Calculated properties

Compound & Case & Functional & Remark & Result \\
\hline
low-density a-InGaZnO$_4$ (ρ = 5.24 g/cm³) & O atom (bonded to 3 In and 1 Zn; to 2 In and 2 Zn without the defect; 3.03 Å from the defect) at an O vacancy holding one H (charge -1; as H on metal; the missing O was bonded to 2 In and 1 Zn; nearest metals In at 1.6 Å, In at 1.8 Å, Zn at 2.2 Å, Zn at 2.6 Å and In at 3.4 Å) & HSE06 on r2SCAN geometries & such values missed their lab check; a learned potential made the glass; metals trap two of the electrons, and in HSE06 such forms are almost never as stable as charge +1 & quadrupole coupling C_Q of ¹⁷O 2.34 MHz \\
amorphous indium gallium oxide with an atomic In:Ga ratio of 1:1 & O atom (bonded to 2 In and 1 Ga at 1.87 to 2.11 Å), undefected host, quenched structure no. 4 & r2SCAN & such values missed their lab check; a learned potential made the glass & quadrupole coupling C_Q of ¹⁷O 6.43 MHz; field-gradient asymmetry η 0.32 \\
amorphous In-Ga-Zn oxide (In:Ga:Zn = 3:1:2) & O atom (bonded to 2 In and 1 Zn at 1.94 to 2.13 Å), defect-free, quenched sample 7 & r2SCAN with semicore states & such values missed their lab check; a learned potential made the glass & quadrupole coupling C_Q of ¹⁷O -2.23 MHz \\
amorphous InGaZnO_x (In/Ga/Zn molar ratio 2/1/2) & O atom (bonded to 1 In and 3 Zn; 2.92 Å from the defect) at an O vacancy (charge 0; the missing O was bonded to 1 In, 1 Ga and 1 Zn; nearest metals Zn at 1.7 Å, In at 1.8 Å, Ga at 2.4 Å, Zn at 2.9 Å and In at 3.2 Å) & LAK on r2SCAN geometries & such values missed their lab check; a learned potential made the glass & quadrupole coupling C_Q of ¹⁷O -2.36 MHz \\
amorphous InGaZnO_x (In/Ga/Zn molar ratio 3/1/1) & O atom (bonded to 3 In; to 2 In and 1 Zn without the defect; 2.65 Å from the defect) at interstitial H (charge -1; as H on metal; nearest metals Zn at 1.6 Å, Zn at 1.7 Å, In at 2.6 Å, In at 2.7 Å and In at 3.5 Å) & LAK on r2SCAN geometries & such values missed their lab check; a learned potential made the glass; usually not the lowest form at this charge; includes a lasting rearrangement of the glass & quadrupole coupling C_Q of ¹⁷O 4.78 MHz \\
amorphous In-Ga-Zn oxide (In:Ga:Zn = 1:3:2) & O atom (bonded to 2 Ga and 1 Zn; 3.84 Å from the defect) at an O vacancy holding one H (charge -1; as H on metal; the missing O was bonded to 3 Ga; nearest metals Ga at 1.4 Å, In at 2.1 Å, Zn at 2.4 Å, Ga at 3.3 Å and Ga at 3.4 Å) & LAK on r2SCAN geometries & such values missed their lab check; a learned potential made the glass; metals trap two of the electrons, and in HSE06 such forms are almost never as stable as charge +1 & quadrupole coupling C_Q of ¹⁷O 5.59 MHz \\
amorphous gallium zinc oxide with an atomic Ga:Zn ratio of 5:1 & O atom (bonded to 3 Ga at 1.86 to 2.07 Å), undefected host, quenched structure no. 1 & r2SCAN & such values missed their lab check; a learned potential made the glass & quadrupole coupling C_Q of ¹⁷O -4.66 MHz; field-gradient asymmetry η 0.69 \\
am-Ga$_2$O$_3$ & O atom (bonded to 3 Ga at 1.85 to 2.15 Å), undefected host, quenched structure no. 2 & HSE06 on r2SCAN geometries & such values missed their lab check; a learned potential made the glass & quadrupole coupling C_Q of ¹⁷O 6.59 MHz \\